Simulation summary

crystal	space group	functional	remark	calculated band gap [eV]	expt.
Ag₄Al₃Ca₂	Cmce	r²SCAN	-	0.00	-
Ag₂I₆Tc	R3̄	r2SCAN+rVV10	-	0.61	-
AgB₃Pt₆	Cm	r²SCAN	-	0.00	-
Cs₈Ga₁₁	R3̄c	HSE06	-	0.00	-
Cs2CuCdBr6	I4/mmm	HSE06	-	1.61	-
CeDyHo₂N₄	P2/m	HSE06	4f levels left out	0.00	-
Ba₃C₃N₃Ni	P6₃/m	HSE06	-	0.00	-
PPdS	Pca2₁	HSE06	-	0.00	PPdS (Pbcn): optical gap 1.38 eV (single crystal, 298 K, optical transmission)
GaIr₂MgSc₄	R3̄m	r²SCAN	-	0.00	-
O₅Sb₂	C2/c	GW (G0W0 from r2SCAN)	-	2.72	O5Sb2 (phase not stated): band gap 3.0 eV (anodic passive film on the metal)
C₃Se₂Y₆	C2/m	r²SCAN	-	0.00	-
C₁₄H₁₀ClNO₆	P1̄	r2SCAN+rVV10	-	3.41	-
CdCsSe₃Sm	Cmcm	HSE06	4f levels left out	3.04	band gap 2.45 eV (single crystal, (001) face)
Ru₅TaV₆	Immm	r²SCAN	-	0.00	-
AuPtZn₂	I4/mmm	r²SCAN	-	0.00	-
Cs3TeF	Pm-3m	HSE06	-	3.16	-